First-principles data

At the rev-vdW-DF2 level, surface decomposition of CH3Cl* to CH3* + Cl* on the Si termination of Mo5Si3(110) shows a stretched C-Cl bond length in the TS geometry (bond breaking) of 2.52 Å, a magnitude of the imaginary frequency at the transition state in the rigid-slab approximation of 185 cm-1, a net atomic Bader charges summed over the adsorbate in the transition state of -0.39 e and a ΔE_ZPE‡ for the forward reaction of -0.11 eV.